Within DFT-r2SCAN, Cl at the Σ11 (113)[1-10] STGB in bcc Mo (on a Mo site at a distance of 1.8 Å from the grain boundary plane, 1 solute atom per 0.99 nm² of boundary) (remark: this method missed its lab check; the solute relaxes over 1 Å off that site) is found to have a solute segregation energy, referenced to a substitutional site in bulk Mo (negative values favour segregation) of -2.03 eV.